DFT results

Crystal & Symmetry & Case & Method & DOS near E$_F$ (about ±0.4 eV) [states/eV per atom] \\
\hline
Ti5NbAl6 & Immm & Si substituting for Al (next to 4 Al, 2 Nb and 6 Ti), 1 in 18 & PBEsol & 0.753 \\
Sc$_4$PS$_4$ & I4/m & - & LDA & 0.310 \\
Zr$_4$NiSn & P4/mcc & Pb atom occupying a Sn lattice site, 1 in 4 & mBEEF & 1.167 \\
HfRh$_6$SiP$_3$ & P-6 & neutral missing P atom, 33-atom cell & MS-B86bl & 0.484 \\